[r²SCAN] Pd₂La₂Ca₃ (C2/c, no. 15): energy of formation = -0.46 eV per atom
[r²SCAN] scheelite-type VScO₄: energy of formation = -3.11 eV per atom
[r²SCAN] SnSrGe (Cmcm, no. 63): energy of formation = -0.45 eV per atom
[r²SCAN+rVV10] TlC2O2 (P-1): energy of formation = -0.67 eV per atom
[r²SCAN+rVV10] PtLi₂Te (F4̄3m, no. 216): energy of formation = -0.66 eV per atom
[r²SCAN+rVV10] Ag₃IBr₃Cl (C2/m, no. 12): energy of formation = -0.36 eV per atom
[r²SCAN] NiZn3 (Fm-3m): energy of formation = -0.13 eV per atom
[r²SCAN] NiTa₂H₂ (I4cm, no. 108), NM calculation: energy of formation = -0.24 eV per atom
[r²SCAN] IrKCs₂Br₆ (Fm3̄m, no. 225): energy of formation = -1.39 eV per atom
[r²SCAN] CsTeF₅ (P1, no. 1): energy of formation = -2.57 eV per atom
[r²SCAN] CuPt₂Ni (P4/mmm, no. 123): energy of formation = -0.14 eV per atom
[r²SCAN] CoTbN₂ (P4/mmm, no. 123): energy of formation = -0.84 eV per atom
[r²SCAN+rVV10] β-RbSiH₃: energy of formation = -0.20 eV per atom
[r²SCAN+rVV10] SnCaAsBr₃ (P3m1, no. 156): energy of formation = -1.31 eV per atom
[r²SCAN+D3] tetradymite-type Bi₂TeSe₂: energy of formation = -0.35 eV per atom [lab value: formation enthalpy -128 kJ/mol]
[r²SCAN+rVV10] CsI2 (P4/mmm), no spin: energy of formation = -1.15 eV per atom
[GGA-PBEsol] Pd₅Na (P6/mmm, no. 191): energy of formation = 0.07 eV per atom
[r²SCAN] LiTiNb2In2 (P4mm): energy of formation = -0.20 eV per atom
[r²SCAN] Ti₃N₂H (Immm, no. 71): energy of formation = -1.49 eV per atom
[r²SCAN] AlZnNi₂ (Fm3̄m, no. 225): energy of formation = -0.46 eV per atom
[r²SCAN] Au₄Pd (I4/m, no. 87): energy of formation = -0.08 eV per atom
[optB86b-vdW] NO₂PF₆ (R3̄, no. 148): energy of formation = -1.88 eV per atom
[r²SCAN+rVV10] La₄NTe₄ (P4̄3m, no. 215): energy of formation = -1.85 eV per atom
[r²SCAN] TlAu₂Th (Fm3̄m, no. 225): energy of formation = -0.56 eV per atom